Computed values

(111) face of bare nickel, ordered monolayer of the phosphonic acid C6H7O3P (R-PO(OH)2 → RPO3H* + ½ H2, R = phenyl), 2-molecule cell, 3.85 molecules/nm² by r²SCAN+rVV10 on rev-vdW-DF2 geometries (remark: not checked against measurements; uncertain by about 0.2 μB) => change in the ferromagnetic slab's spin moment on coating 0.1 μB per molecule